With r2SCAN+rVV10, we obtain for melt-quenched amorphous Te$_{0.71}$Ge$_{0.16}$Ag$_{0.13}$ (remark: a learned potential made the glass) a harmonic heat capacity (100 K) of 0.179 J/(g K), a harmonic heat capacity (150 K) of 0.196 J/(g K), a harmonic heat capacity (200 K) of 0.204 J/(g K), a harmonic heat capacity (250 K) of 0.208 J/(g K), a harmonic heat capacity (300 K) of 0.210 J/(g K) and a harmonic heat capacity (400 K) of 0.212 J/(g K). Calculations on melt-quenched amorphous S$_{0.78}$Ge$_{0.22}$ with r2SCAN+rVV10 (remark: a learned potential made the glass; this method failed its lab check; its conductivities tend to be low) yield a Allen-Feldman thermal conductivity (100 K) of 0.135 W/(m K), a Allen-Feldman thermal conductivity (150 K) of 0.151 W/(m K), a Allen-Feldman thermal conductivity (200 K) of 0.159 W/(m K), a Allen-Feldman thermal conductivity (250 K) of 0.164 W/(m K), a Allen-Feldman thermal conductivity (400 K) of 0.170 W/(m K) and a Allen-Feldman thermal conductivity (500 K) of 0.171 W/(m K). With r2SCAN+rVV10, we obtain for melt-quenched amorphous Al$_{0.8}$Ge$_{0.2}$O$_{1.6}$ (remark: a learned potential made the glass) an electronic dielectric constant of 2.93 and a static dielectric constant of 8.59. With r2SCAN+rVV10, we obtain for melt-quenched amorphous Zr$_{0.57}$Ba$_{0.33}$Ti$_{0.1}$O$_{1.67}$ (remark: a learned potential made the glass) a mean Born charge (Ba) of 2.80 e, a mean Born charge (O) of -2.43 e, a mean Born charge (Ti) of 4.17 e and a mean Born charge (Zr) of 4.79 e. With HSE06, we obtain for P on Sn's site in amorphous SnO2 (mean over sites) (remark: this method failed its lab check; a learned potential made the glass; only 2 of 6 sites gave a value) a transition level above valence band (+1/0) of 2.86 eV, a transition level below conduction band (+1/0) of -0.48 eV, a transition level above valence band (0/-1) of 2.60 eV, a transition level below conduction band (0/-1) of -0.22 eV, a transition level above valence band (+1/-1) of 2.73 eV and a transition level below conduction band (+1/-1) of -0.35 eV. Calculations on melt-quenched amorphous Si$_{0.58}$Ca$_{0.42}$O$_{1.58}$ with r2SCAN+rVV10 (remark: a learned potential made the glass) yield a Cahill-Pohl minimum thermal conductivity at 300 K of 1.0 W/(m K), a Cahill-Pohl minimum thermal conductivity at high temperature of 1.2 W/(m K), a longitudinal speed of sound of 5.96 km/s and a transverse speed of sound of 3.23 km/s. With r2SCAN, we obtain for amorphous Al75Hf25 oxynitride with 12% N (remark: a learned potential made the glass) a static dielectric constant of 11.019. With r2SCAN+rVV10, we obtain for melt-quenched amorphous silicon-hydrogen (76 at.% Si and 24 at.% H, density 2.329 g/cm³) (remark: a learned potential made the glass) a harmonic heat capacity (100 K) of 0.308 J/(g K), a harmonic heat capacity (150 K) of 0.476 J/(g K), a harmonic heat capacity (200 K) of 0.615 J/(g K), a harmonic heat capacity (250 K) of 0.720 J/(g K), a harmonic heat capacity (300 K) of 0.797 J/(g K) and a harmonic heat capacity (400 K) of 0.895 J/(g K).